DFT results

Q: What does PBEsol give for the point defect As_Se in Tl3VSe4 (I-43m) (12.5% As substitution)?
A: The computed widest gap near the Fermi level is 0.767 eV and the computed gap between filled and empty levels is 0.000 eV.

Q: What does rVV10 give for the point defect S_As in Sn2AsPCl2 (Pm) (12.5% S substitution)?
A: The computed widest gap near the Fermi level is 1.173 eV and the computed gap between filled and empty levels is 0.000 eV.

Task: estimate the vdW-DF2 result for the neutral point defect V_Zn in Zn4GeSiO8 (I-4) (28-atom host supercell).
Answer: computed widest gap near the Fermi level 2.646 eV and computed gap between filled and empty levels 0.000 eV

Q: What does PBE give for W2S3Se (Pmm2)?
A: The computed widest gap near the Fermi level is 0.957 eV and the computed gap between filled and empty levels is 0.957 eV.